Crystal; Symmetry; Case; Method; Mean density of states in a window of roughly ±0.4 eV centred on E_F [states/eV per atom]
Sn2In7; #162; lead at the tin position, 1 of 6 replaced; r2SCAN+SOC; 0.461